compound; case; method; remark; result
polar orthorhombic (Pca21) ZrO2 with La on 6.25% of the cation sites, Y on 6.25% of the cation sites and compensating vacancies on 3.12% of the O sites; stress-free, one quasi-random Zr28La2Y2O62 cell; hybrid DFT (HSE06); "the polar phase is strongly distorted; linear only in small fields"; "average low-frequency dielectric constant at constant strain 28.3; static relative permittivity ε_r along the long axis a at constant strain 22.2; static dielectric tensor component ε_22 at constant strain 27.6; static dielectric constant along the polar c axis at fixed strain 35.0"
anatase (TiO2)_8 containing 1 substitutional Si at Ti positions; epitaxial (001) film at -2% misfit strain, P-42m symmetry, undistorted anatase axes with a ≤ b, single-domain state at 0 K, strain held fixed; r2SCAN+rVV10 with PBEsol's Born charges and ε∞; "this method missed its lab check; its symmetry isn't settled"; "isotropic average of the static dielectric tensor 29.7; static relative permittivity along the film normal 25.6; static dielectric constant along a 31.8; static dielectric constant along b 31.8; total (ionic + electronic) dielectric constant in the c direction 25.6"